First-principles data

RhIn5 [No. 140]; r2SCAN; imaginary dielectric function ε2 (interband only) at 3 eV 20; imaginary dielectric function ε2 (interband only) at 5 eV 5.4
Sr3Ru4Ga4 [I-43m]; r2SCAN; imaginary dielectric function ε2 (interband only) at 0.5 eV 65; imaginary dielectric function ε2 (interband only) at 0.75 eV 68; imaginary dielectric function ε2 (interband only) at 1 eV 48; imaginary dielectric function ε2 (interband only) at 1.25 eV 41; imaginary dielectric function ε2 (interband only) at 1.5 eV 27; imaginary dielectric function ε2 (interband only) at 2 eV 12